Computed values

PBE0-D3(BJ)//ωB97X-D3(BJ) run on the gas-phase dissociative electron attachment e⁻ + YBr3 → YBr2⁻ + Br (remark: not checked against measurements) finished: Eth (thermochemical, 0 K) = 3.15 eV